DFT results

When Co$_6$NiPd (Pm, no. 6) is calculated with r²SCAN, the magnetization M is 1.50 Bohr magnetons per atom.

When Ru$_2$CuAl$_6$ (C2/m, no. 12) (uniaxial strain ∥ [100]: +1.2%) is calculated with SevenNet-l3i5 (machine-learned potential) (remark: doubtful: it relaxed to a cell whose proportions differ from the given one's by over 8%), the strain energy is 0.704 meV/atom and the stress along the uniaxial loading direction (positive for tension) is 1.322 GPa.

We ran GGA-PBEsol on Mn4Co8ZnIn3 (Pm-3m) and found that its magnetization M is 1.02 Bohr magnetons per atom.

We ran GGA-PBEsol on PbAl$_2$HfO$_6$ (Amm2, no. 38) and found that its formation energy is -2.78 eV per atom.